{"formula": "third intermediate in the aqueous cleavage of the Hf-O bond of Hf(OH)3-OZr(OH)3 (a cluster model of doped or mixed HfO2) by HF2⁻", "case": "3 further explicit waters, etchant at 1 mol/L, a path on which the metal first binds the new group; at this point: with the bond whole and a new group other than water on the metal", "xc": "B3LYP-D4/C-PCM", "Hf–O distance to the leaving group [Å]": 2.151}